Calculated properties

r²SCAN+rVV10 gives w-Al₀.₇₅Sc₀.₂₅N:Ga with Ga at 8.33% of cation sites ((0001)-oriented film at -2% biaxial strain, single Al₃₂Sc₁₂Ga₄N₄₈ special quasirandom structure) an average Born dynamical charge of N transverse to the c axis of -2.71 e and a mean transverse (Born) effective charge Z*_T of N for displacement and polarization along c of -2.83 e. r²SCAN+rVV10 predicts that w-Al₀.₆₇Sc₀.₃₃N:La with La at 16.7% of cation sites ((0001)-oriented film at 0% biaxial strain, single Al₂₄Sc₁₆La₈N₄₈ special quasirandom structure) has an average Born dynamical charge of N transverse to the c axis of -3.02 e and a mean transverse (Born) effective charge Z*_T of N for displacement and polarization along c of -3.13 e. r²SCAN+rVV10 predicts that Zn and Hf co-doped wurtzite GaN (8.33% and 8.33% of cation sites, respectively) ((0001)-oriented film at -2% biaxial strain, single Ga₄₀Zn₄Hf₄N₄₈ special quasirandom structure) has an average Born dynamical charge of N transverse to the c axis of -2.65 e and a mean transverse (Born) effective charge Z*_T of N for displacement and polarization along c of -2.84 e.